Computed values

Calculations on the La_Hf–Cu_i center in m-HfO2 (spin state with total moment 0 μB for defect charge 0 and 1 μB for defect charge -1, metastable form of the defect at charge 0) with HSE06 + one-dimensional multiphonon theory (remark: one charge is never the lowest (negative U); from an extrapolated curve; near or past the s-wave limit, so it only shows fast capture; such values missed their lab check badly, and real capture can be far faster) yield a σ_n(T = 450 K) for direct multiphonon capture of an electron at a defect of charge 0 of 9.8e-15 cm².